Computed values

At the r2SCAN+rVV10 level, Y6Si2SbTe3 in C2/m shows an unscreened free-electron (Drude) plasma energy of 2.95 eV, a lowest principal unscreened plasma frequency of 2.66 eV, a lowest-energy plasmon of 0.79 eV, a threshold photon energy ħω_ib for interband absorption of 0.87 eV, a width of the transparent window on the high-energy side of the plasmon of 0.08 eV and a solar absorptance at zero transmittance of 63 %.
According to r2SCAN meta-GGA, Ti4CuInC2 in P-6m2 has an unscreened free-electron (Drude) plasma energy of 3.31 eV, a lowest principal unscreened plasma frequency of 1.57 eV, a lowest-energy plasmon of 15.39 eV, a solar absorptance at zero transmittance of 48 %, a T_lum (film thickness 10 nm) of 28 % and a spectral width of the hyperbolic regime of 0.00 eV.
According to r2SCAN meta-GGA, YPd4Au3O12 in Im-3 has an unscreened free-electron (Drude) plasma energy of 3.38 eV, a solar absorptance at zero transmittance of 60 %, a T_lum (film thickness 10 nm) of 44 % and an average interband ε₂ between 800 and 2500 nm of 7.6.
At the r2SCAN meta-GGA level, HfRu2IrB in P4/mmm shows an unscreened free-electron (Drude) plasma energy of 3.94 eV, a lowest principal unscreened plasma frequency of 3.48 eV, a lowest-energy plasmon of 13.94 eV, a solar absorptance at zero transmittance of 53 %, a T_lum (film thickness 10 nm) of 26 % and a spectral width of the hyperbolic regime of 0.00 eV.